{"formula": "monoclinic In7GaAs6Sb2", "sg": "No. 6", "xc": "PET-OMat-S (machine-learned potential)", "bulk modulus [GPa]": 45}
{"formula": "cubic Y6Al2O", "sg": "No. 225", "case": "(111) slab, 10.9 Å thick layer", "xc": "HISS", "vacuum work function [eV]": 3.6}
{"formula": "rhombohedral Ti3AgTe6", "sg": "No. 148", "case": "(11-20) slab, 6.6 Å thick layer", "xc": "PET-OMAD-S (machine-learned potential)", "surface formation energy [J/m2]": 0.5}
{"formula": "orthorhombic AlSiP3", "sg": "No. 62", "case": "(001) slab, 12.1 Å thick layer", "xc": "r2SCAN+D3(BJ)", "remark": "doubtful: it includes the strain energy of another functional's geometry", "surface formation energy [J/m2]": 1.0}
{"formula": "monoclinic B4NP2As", "sg": "No. 8", "case": "(010) slab, 4.6 Å thick layer", "xc": "DFT-LDA", "E_vac − E_VBM [eV]": 5.9}
{"formula": "trigonal CrWCN", "sg": "No. 156", "xc": "MACE-MPA-0 (machine-learned potential)", "enthalpy of formation [eV per atom]": -0.1}
{"formula": "cubic ScHfCuGa", "sg": "No. 216", "xc": "vdW-DF", "mean density of states in a window of roughly ±0.2 eV centred on E_F [states/eV per atom]": 1.028, "average v_F [10⁵ m/s]": 1.881, "maximum site-projected spin moment [μ_B]": 0.000}
{"formula": "hexagonal Hf5Ge3", "sg": "No. 193", "xc": "WC", "mean density of states in a window of roughly ±0.4 eV centred on E_F [states/eV per atom]": 0.506}